[rev-vdW-DF2] AlCpCl adsorbed on Al/Ni-terminated NiAl(110): net charge of the adsorbed species by Bader analysis = 0.21 e, adsorption-induced work function shift Δφ for a surface area of 0.94 nm² per adsorbate = -0.36 eV, highest-frequency harmonic mode of the adsorbate = 3137 cm-1
[rev-vdW-DF2] Zn(C2H5)2 adsorbed on Mo(110) precovered with 10.7 F per nm², 1.12 nm² cell (remark: the layer rearranges into a higher form than its reference, and a lower one may exist; an adsorbed state may be short-lived; the layer has a lower arrangement that the search missed): net charge of the adsorbed species by Bader analysis = -0.03 e, work-function difference between the surface with and without the adsorbate = -0.44 eV, highest-frequency harmonic mode of the adsorbate = 3035 cm-1
[r2SCAN+rVV10] CF3COOH adsorbed on amorphous SiO2 with 4.1 F per nm², coverage 0.69 per nm², intact (remark: one small patch, and a learned potential made the glass; the surface is metastable, as it has a lower form): net charge of the adsorbed species by Bader partitioning = -0.03 e, vacuum-level change caused by the adsorbate = 0.23 eV
[r2SCAN+rVV10] GaEt3 adsorbed on TiN(111), with a full layer of O in the places of the next N, and H on one O in three, coverage 1.08 per nm², intact (remark: an idealized termination): net charge of the adsorbed species by Bader partitioning = 0.01 e, ΔΦ_ads = 0.64 eV
[rev-vdW-DF2] O2(ad) on a Ru(0001) slab preloaded with 2.5 acac ligands per nm², 1.59 nm² cell, acac: acetylacetonate (remark: an adsorbed state may be short-lived): net charge of the adsorbed species by Bader analysis = -0.99 e, work-function difference between the surface with and without the adsorbate = 0.06 eV, highest-frequency harmonic mode of the adsorbate = 625 cm-1
[rev-vdW-DF2] Rh adatom on O/Rh(111) at a precoverage of 11.9 O per nm², 1.01 nm² cell: net charge of the adsorbed species by Bader analysis = 0.68 e, work-function difference between the surface with and without the adsorbate = -0.55 eV, highest-frequency harmonic mode of the adsorbate = 254 cm-1
[r2SCAN+rVV10] BF3 adsorbed on bare C54-TiSi2(001), coverage 0.64 per nm², intact (remark: the thin slab distorts; the surface is metastable, as it has a lower form): net charge of the adsorbed species by Bader partitioning = -1.23 e, ΔΦ_ads = 0.47 eV
[r2SCAN+rVV10] MoOCl4 on the fully Si–OH terminated 4H-SiC(0001) surface, coverage 1.02 per nm², intact (remark: the gap nearly closes, so it's sensitive to the cell and method; an idealized termination): net charge of the adsorbed species by Bader partitioning = -0.07 e, vacuum-level change caused by the adsorbate = 0.46 eV